DFT results

Within r2SCAN, the FeGa4(110) surface (Im-3m, #229) is found to have a specific surface energy of 1.12 J/m².